Computed values

According to B3LYP-D4/C-PCM with 12 explicit outer waters, aqueous [Fe(CH4N2S)(H2O)5]³⁺ (octahedral, sextet, ligand bound by 1 S; ligand, in any protonation state: thiourea) has a dav(Fe–S_ligand) of 2.388 angstrom, an average Fe–OH₂ bond length of 2.073 angstrom, a number of hydrogen bonds accepted from the solute by outer-shell water molecules of 12 and a number of H-bonds accepted from outer-shell waters of 2.